{"formula": "V_O–2H complex near the interface of a-Al2O3 on a-InGa3Zn2O8", "case": "1.1 angstroms inside the InGa3Zn2O8 (amorphous) from interface 1", "xc": "HISS", "remark": "one site in one model; the glass itself may hold the carrier; the passivant doesn't stay bonded at the defect; includes a wider rearrangement of the stack; the same calculation in HSE06 missed its lab check", "transition level above valence band of amorphous InGa3Zn2O8 (+4/+2) [eV]": 2.92}
{"formula": "oxygen vacancy with incorporated nitrogen near the interface between amorphous HfO2 and the amorphous InGa3Zn2O8 beneath it", "case": "2.5 angstroms inside the InGa3Zn2O8 (amorphous) from interface 1", "xc": "DFT-r2SCAN", "remark": "one site in one model; a metastable level in HSE06; the glass itself may hold the carrier; includes a wider rearrangement of the stack; the same calculation in HSE06 missed its lab check", "transition level above valence band of amorphous InGa3Zn2O8 (+3/+2) [eV]": 1.41, "transition level above valence band of amorphous InGa3Zn2O8 (+2/+1) [eV]": 1.14}